Simulation summary

[DD-PBE0 on HSE06 geometries] alpha-quartz SiO2 (space group P3221), C on Si's site next to interstitial Cu, charge 0, spin 1/2, about C2 symmetry, nucleus: O with 1 C at 1.28 Å and 1 Si at 1.67 Å, 2.82 Å from the atom with the most spin, mean of 2 alike (remark: the sign means little, as η is near 1): quadrupolar coupling constant χ of oxygen-17 = -7.66 MHz
[hybrid DFT (HSE06)] β-Ga2O3 (space group C2/m), Al on Ga's site next to interstitial O, in its lowest form at each charge (remark: it may have changed its form; not checked against measurements): (0/-2) charge transition level above the VBM at -2% biaxial strain in the (001) plane = 3.197 eV, (0/-2) charge transition level above the VBM at +2% biaxial strain in the (001) plane = 3.119 eV
[HISS + one-dimensional multiphonon theory with HSE06 coupling] β-Si3N4 (space group P63/m), interstitial Ir, net spin 0 μB at charge -1 and 1 μB at charge -2 (remark: one charge is never the lowest (negative U); other routes probably dominate; such values missed their lab check badly, and real capture can be far faster): direct MPE electron capture cross section at room temperature (initial charge -1) = 1e-21 cm²
[PBE0-D3(BJ)/SMD//B3LYP-D4 with no outer waters] aqueous conversion of [WO(OH)3(H2O)2] (distorted octahedral, doublet) to [WO(OH)3(H2O)] (trigonal bipyramidal, doublet), balanced by liquid water (remark: not checked against measurements): standard Gibbs energy change at 25 °C = -13.0 kJ/mol
[PBEsol ΔSCF on r²SCAN+rVV10 geometries] pristine W(110), surface W atom (bonded to H and 10 W, and to Si of the adsorbate; level with the adsorbate-free surface's top heavy atom) beside reacted SiH2I2 (split into SiH2 (on W) and 2 × I (on W)), coverage 0.88 per nm² (remark: its lab check passed, but had no case like this; other products may be lower): Fermi-referenced W 4f7/2 XPS binding energy calibrated to a single measured peak = 31.09 eV, ΔEB(W 4f7/2) relative to the substrate line = -0.30 eV
[HSE06-D3//r²SCAN+rVV10] ZrCp(NMe2)3 adsorbed on hydroxylated monoclinic HfO2(-111), with 2.3 terminal OH and 2.3 bridging OH per nm², coverage 0.76 per nm², intact (remark: not checked against measurements): adsorption energy (negative if bound) = -1.72 eV
[rev-vdW-DF2//r²SCAN+rVV10] NH2 adsorbed on Ge(100)-(2×1), with one H on each dimer atom, coverage 0.78 per nm², reacted: NH3 (with H from the surface, unbound) (remark: not checked against measurements; other products may be lower): reactive chemisorption energy, gas-phase reference (negative = exothermic) = -2.10 eV
[DFT (r2SCAN)] hydrogen interstitial defect in amorphous In-Ga-Zn oxide of metal composition In:Ga:Zn = 1:3:6, mean over O sites bonded to 4 Zn (remark: a learned potential made the glass; not checked against measurements): energy relative to the mean O site, charge state +1 = -0.09 eV
[rev-vdW-DF2] CO(ads) on C-precovered Mo(110) with an C areal density of 8.9 × 10^14 cm⁻², 1.12 nm² cell (remark: the surface itself rearranges; the layer rearranges into a higher form than its reference, and a lower one may exist; the layer has a lower arrangement that the search missed; may include a further rebuilding of the surface): minimum adsorbate–surface C–Mo distance = 2.08 Å, minimum adsorbate–surface O–Mo distance = 2.02 Å, internal C-O bond length of the adsorbate = 1.32 Å
[hybrid DFT (HSE06)] regular Si-Si bond with added 2 F near the interface of SiO2 on Si(001) (model 2), 1.9 Å into the Si from interface 1 (remark: one site in one model; not checked against measurements): energy change on passivation, with atoms exchanged with F2 molecules and the Fermi level at the centre of the silicon band gap (negative if energy is released) = -7.86 eV, passivation reaction energy (negative if exothermic) from 2 HF, releasing H2 (Fermi level at mid-gap of Si) = -2.05 eV
[vdW-DF2] HfCl4 adsorbed on bare WC(0001), ending in W, coverage 1.14 per nm², intact (remark: partly dissociated, with a bond stretched by over 18%; at best metastable, as a reacted form is lower in r2SCAN+rVV10): shortest Hf-W bond length between adsorbate and surface = 2.91 Å
[r²SCAN on r²SCAN+rVV10 geometries] gaseous trimethylaluminium (AlMe3), Al atom (bonded to 3 C), isolated molecule: Bader charge on Al in the ground state = 2.25 e, Bader charge on core-ionised Al, counting the hole's positive charge = 2.28 e